Q: What does DFT-PBE give for trigonal ordered Si0.5Ge0.25Sn0.25(11-20) surface (No. 156) (4.1 Å film, hydrogen-capped)?
A: The electron affinity is 2.85 eV.